Computed values

Task: estimate the transition-state theory on rev-vdW-DF2//r2SCAN+rVV10 result for the reaction MoCl5 → MoCl4* + Cl* at a full inhibitor layer of trimethoxy(propyl)silane (bound by Si(nPr)(OMe)3 + H* → SiC5H13O2* + CH4O; 2.5 per nm²) on amorphous HfO2 film surface with an areal OH density of 6.7/nm² (at a gas pressure of 10 Pa, in a 1.19 nm² simulation cell) (remark: not checked against measurements; from a constrained structure, not a true saddle; one patch of a glass that a learned potential made; with estimated vibrations).
Answer: Arrhenius activation energy of the reaction from the adsorbed state (400 °C) 1.65 eV, log10 of the rate constant of the reaction from the adsorbed state in s⁻¹ (400 °C) -1.7 and log10 of the reaction probability per collision (400 °C) -14.9

Q: What does rev-vdW-DF2//r2SCAN+rVV10 give for the reaction O-H* + Ru(tmm)(CO)3 → O-Ru(CO)3(tmm·H)* (Ru(tmm)(CO)3 = tricarbonyl(trimethylenemethane)ruthenium) at a full inhibitor layer of (3-aminopropyl)triethoxysilane (bound by APTES + H* → SiC7H18NO2* + C2H6O; 0.7 per nm²) on methylated a-SiO2 slab modeling SiOCH, bearing 2.8 Si-CH3 groups and 1.4 OH groups per nm² (1.45 nm² periodic slab model) (remark: not checked against measurements; one patch of a glass that a learned potential made; the slab may have a lower form)?
A: The transition-state energy (relative to the separated reactants) is 1.01 eV, the activation barrier (from the adsorbed state) is 1.61 eV, the shift of the transition-state energy by the inhibitor (inhibited less uninhibited surface, each at its best site) is 0.54 eV and the reaction energy (from the separated reactants to the adsorbed products) is 0.06 eV.

Task: estimate the optB88-vdW//r2SCAN+rVV10 result for the reaction Ru(PhEt)* + H2 → RuH(PhEt·H)* on amorphous MoO3 with 4.1 OH per nm² (a model of molybdenum's native oxide), carrying the product of Ru(PhEt)(Et-chd) → Ru(PhEt)* + Et-chd (1.46 nm² periodic slab model) (remark: not checked against measurements; one patch of a glass that a learned potential made; the precursor's own reaction is doubtful).
Answer: reaction energy (from the separated reactants to the adsorbed products) 0.03 eV

Q: What does transition-state theory on optB88-vdW//r2SCAN+rVV10 give for the reaction Ru(tmm)(CO)3 → C7H5O3Ru* + H* (by C-H scission; Ru(tmm)(CO)3 = tricarbonyl(trimethylenemethane)ruthenium) at a full inhibitor layer of butanethiol (bound by BuSH → C4H9S* + ½ H2; 6.1 per nm²), less one molecule per cell, on pristine W(110) (at a gas pressure of 10 Pa, in a 1.48 nm² simulation cell) (remark: not checked against measurements; assumes that the H is carried off; the reference layer relaxed to a lower form; with estimated vibrations)?
A: The log10 of the net rate per site in s⁻¹, ignoring competing reactions (150 °C) is -15.9, the log10 of the net rate per site in s⁻¹, ignoring competing reactions (250 °C) is -13.5 and the log10 of the net rate per site in s⁻¹, ignoring competing reactions (350 °C) is -11.8.

Task: estimate the transition-state theory on rev-vdW-DF2//r2SCAN+rVV10 result for bis(ethylcyclopentadienyl)ruthenium adsorbed on a full inhibitor layer of butyl(dimethylamino)dimethylsilane (bound by SiMe2(nBu)(NMe2) → SiC8H20N* + ½ H2; 1.3 per nm²), less one molecule per cell, on bare Cu(111) (1.48 nm² cell) (remark: not checked against measurements; with estimated vibrations).
Answer: Arrhenius activation energy of molecular desorption (250 °C) 0.83 eV, log10 of the rate constant of molecular desorption in s⁻¹ (150 °C) 8.3, log10 of the rate constant of molecular desorption in s⁻¹ (250 °C) 10.2 and log10 of the rate constant of molecular desorption in s⁻¹ (350 °C) 11.5

Q: What does optB88-vdW//r2SCAN+rVV10 give for the reaction [C4H9S]* + MoO2Cl2 → Cl* + [C4H9S]MoO2Cl at a full inhibitor layer of butanethiol (bound by BuSH → C4H9S* + ½ H2; 5.7 per nm²), less one molecule per cell, on Ru(0001), with a quarter layer of O in hcp hollows (2×2) (1.76 nm² cell) (remark: not checked against measurements; the reference layer relaxed to a lower form)?
A: The reaction energy (from the separated reactants to the adsorbed products) is -0.25 eV and the reaction energy (from the separated reactants to the separated products) is 1.40 eV.

Task: estimate the rev-vdW-DF2//r2SCAN+rVV10 result for the reaction O-H* + Hf(OiPr)4 → O-Hf(OiPr)3* + iPrOH (Hf(OiPr)4 = tetraisopropoxohafnium) on amorphous Al2O3 film surface with an areal OH density of 7.2/nm² (2.22 nm² periodic slab model) (remark: r2SCAN+rVV10 missed its lab check on barriers; a lower path may exist; includes a surface proton's move; one patch of a glass that a learned potential made; the slab has a lower form).
Answer: activation barrier (from the adsorbed state) 0.30 eV

Task: estimate the transition-state theory on rev-vdW-DF2//r2SCAN+rVV10 result for the reaction Ru(dmbd)(CO)2* + H2 → RuH(CO)2(dmbd·H)* on wurtzite CoO(0001) with 5.7 bridging OH per nm² (a model of cobalt's native oxide), carrying the product of Ru(dmbd)(CO)3 → Ru(dmbd)(CO)2* + CO (1.40 nm² cell, gas at 10 Pa) (remark: not checked against measurements; the product can fall back, so it assumes a further step that takes 1 s; this method nearly closes the oxide's gap).
Answer: log10 of the net rate per site in s⁻¹, ignoring competing reactions (150 °C) -14.5, log10 of the net rate per site in s⁻¹, ignoring competing reactions (250 °C) -11.3, log10 of the net rate per site in s⁻¹, ignoring competing reactions (350 °C) -9.4 and log10 of the net rate per site in s⁻¹, ignoring competing reactions (450 °C) -9.2

Q: What does transition-state theory on optB88-vdW//r2SCAN+rVV10 give for tricarbonyl(1,3-cyclohexadiene)ruthenium adsorbed on a full inhibitor layer of 3-hexyne (bound by hexyne → C6H9* + ½ H2; 2.8 per nm²), less one molecule per cell, on bare TiN(100) slab (1.78 nm² periodic slab model) (remark: not checked against measurements; with estimated vibrations)?
A: The Arrhenius activation energy of molecular desorption (250 °C) is 1.06 eV, the log10 of the rate constant of molecular desorption in s⁻¹ (150 °C) is 7.1, the log10 of the rate constant of molecular desorption in s⁻¹ (250 °C) is 9.6 and the log10 of the rate constant of molecular desorption in s⁻¹ (350 °C) is 11.2.

Q: What does rev-vdW-DF2//r2SCAN+rVV10 give for the reaction O-H* + MoCp2H2 → O-MoH(C5H5)2* + H2 (MoCp2H2 = bis(cyclopentadienyl)dihydridomolybdenum) on amorphous Ta2O5 with 4.7 OH per nm² (1.27 nm² cell) (remark: not checked against measurements; a structure isn't fully relaxed; one patch of a glass that a learned potential made; the slab has a lower form)?
A: The reaction energy (from the separated reactants to the adsorbed products) is -1.06 eV, the reaction energy (from the separated reactants to the separated products) is -0.99 eV and the desorption energy of the gaseous product is 0.07 eV.

Task: estimate the r2SCAN+rVV10 result for the reaction RuH(PhEt)* + H2 → RuH2(PhEt·H)* on Si(100)-(2×1), with one H on each dimer atom, carrying the product of Ru(PhEt)(Et-chd) → Ru(PhEt)* + Et-chd (1.18 nm² periodic slab model) (remark: not checked against measurements; the path runs on past a lower product; the precursor's own reaction is doubtful).
Answer: reaction energy (from the separated reactants to the adsorbed products) 1.03 eV

Task: estimate the HSE06-D3(BJ)//r2SCAN+rVV10 result for the reaction N-H* + MoO2Cl2 → N-MoO2Cl* + HCl at a full inhibitor layer of octylphosphonic acid (bound by OctPO3H2 + NH2* → PC8H18O3* + NH3; 4.3 per nm²), less one molecule per cell, on amorphous Si3N4 with surface densities of 4.3 NH2 and 4.3 NH per nm² (1.16 nm² periodic slab model) (remark: not checked against measurements; an unconfirmed saddle; its edge-sharing tetrahedra may be unusually reactive; one patch of a glass that a learned potential made; the reference layer relaxed to a lower form; the slab has a lower form).
Answer: transition-state energy (relative to the separated reactants) 0.64 eV and activation barrier (from the adsorbed state) 1.25 eV

Q: What does transition-state theory on r2SCAN+rVV10 give for MoOF4 adsorbed on a full inhibitor layer of acetic acid (bound by AcOH → C2H3O* + O* + ½ H2; 3.9 per nm²) on pristine Mo(110) (1.54 nm² periodic slab model) (remark: not checked against measurements; with estimated vibrations)?
A: The Arrhenius activation energy of molecular desorption (400 °C) is 1.87 eV, the log10 of the rate constant of molecular desorption in s⁻¹ (250 °C) is -0.8, the log10 of the rate constant of molecular desorption in s⁻¹ (400 °C) is 3.2 and the log10 of the rate constant of molecular desorption in s⁻¹ (550 °C) is 5.7.

Task: estimate the rev-vdW-DF2//r2SCAN+rVV10 result for HfCl4 adsorbed on a full inhibitor layer of butanal (bound by butanal → C4H7O* + ½ H2; 5.4 per nm²) on pristine Pt(111) (1.67 nm² periodic slab model) (remark: not checked against measurements; the adsorbed precursor has a lower state, perhaps behind a barrier; the reference layer relaxed to a lower form).
Answer: molecular adsorption energy (negative if bound) -0.33 eV

Task: estimate the r2SCAN+rVV10 result for tetrakis(dimethylamido)hafnium adsorbed on a full inhibitor layer of aniline (bound by aniline → C6H6N* + ½ H2; 3.4 per nm²), less one molecule per cell, on uncovered WC(0001) terminated by W (0.88 nm² periodic slab model) (remark: not checked against measurements; crowded by its periodic images; the layer has a lower form).
Answer: molecular adsorption energy (negative if bound) -1.21 eV

Q: What does transition-state theory on r2SCAN+rVV10 give for the reaction O-H* + Ru(EtCp)2 → O-Ru(EtCp)* + EtCpH (Ru(EtCp)2 = bis(ethylcyclopentadienyl)ruthenium) at a full inhibitor layer of bis(dimethylamino)dimethylsilane (bound by SiMe2(NMe2)2 + H* → SiC4H12N* + C2H7N; 1.9 per nm²), less one molecule per cell, on disordered RuO2 layer on Ru(0001), with 3.8 OH per nm² (a model of ruthenium's native oxide) (1.57 nm² cell, gas at 10 Pa) (remark: not checked against measurements; one patch of a glass that a learned potential made; with estimated vibrations)?
A: The log10 of the reverse rate constant in s⁻¹ (250 °C) is 10.3 and the log10 of the reaction probability per collision (250 °C) is -11.6.